Calculated properties

crystal  system  theory  remark  result
N_i near the a-SiO₂/a-InGaZnO₄ interface  1.8 Å into the amorphous InGaZnO4 from interface 2, bonded to 1 Ga + 2 O at charge +3, bonded to 1 In + 1 O + 1 Si + 1 Zn at charge -1  HSE06 hybrid DFT  one site in one model  total spin magnetic moment (q = +2) 1 Bohr magnetons; d_min of the N atom (bond to O, q = +2) 1.302 Å; q_IAO(N), charge state +2 0.01 e; maximum Hirshfeld spin moment on a single atom (N), charge state +2 0.56 Bohr magnetons
substitutional silicon defect (Si_C) near the SiO₂-on-SiC interface (4H polytype, (1-100) plane)  0.7 Å into the 4H-SiC from interface 1, at a site bonded to 4 Si  HSE06 hybrid DFT  one site in one model  total spin magnetic moment (q = +4) 0.00 Bohr magnetons; d_min of the Si atom (bond to O, q = +4) 1.592 Å; q_IAO(Si), charge state +4 1.19 e
an O vacancy with 2 N in place of 2 O beside it near the interface of monoclinic HfO2(001) on amorphous SiO2  0.2 Å into the monoclinic HfO2 from interface 1  HSE06 hybrid DFT  one site in one model; involves a charge at which two N have bonded as N2 or its anion; the defect moves or rebonds away from this site  total spin magnetic moment (q = +3) 1 Bohr magnetons; maximum Hirshfeld spin moment on a single atom (N), charge state +3 0.49 Bohr magnetons